Simulation summary

1. hexagonal tantalum nitride (TaN) (space group P-6m2, no. 187), one S atom captured by the Ta monovacancy, S in 2-fold N coordination: r²SCAN (remark: not checked against measurements; the small cell strains the interstitial, raising its energy) binding energy E$_b$ between the vacancy and the S interstitial (zero-point vibrations omitted, positive if binding is favourable) 3.94 eV, E$_{bind}$(S_i–vacancy) incl. ZPE (attraction positive) 3.98 eV